Formula  Symmetry  Case  Method  Remark  Specific surface energy [J/m^2]
AgCuIn4(100) surface  I422  13.8-Å-thick slab  vdW-DF2  doubtful: it includes the strain energy of another functional's geometry  0.20